First-principles data

r2SCAN+rVV10//rev-vdW-DF2 predicts that N2H4(ad) → NH2NH(ad) + H(ad) on EtCp/Rh(211) (EtCp precoverage 1.7 × 10¹⁴ cm⁻²) (surface cell area 1.78 nm²) (remark: not checked against measurements; the slab's lower magnetic state isn't used) has a surface reaction energy ΔE, each adsorbate in its own cell of -0.43 eV. rev-vdW-DF2 predicts that H2O* → OH* + H*, Ru(10-15), 2.4 Me-amd nm⁻² precoverage (1.69 nm² cell, Me-amd: N,N'-dimethylacetamidinate) (remark: not checked against measurements) has a surface reaction energy ΔE, each adsorbate in its own cell of -0.69 eV. optB88-vdW//rev-vdW-DF2 predicts that HCOOH* → COOH* + H* on Mo(110) already carrying 6.2 × 10¹⁴ O adatoms/cm² (surface cell area 1.12 nm²) (remark: not checked against measurements) has a surface reaction energy ΔE, each adsorbate in its own cell of -0.36 eV.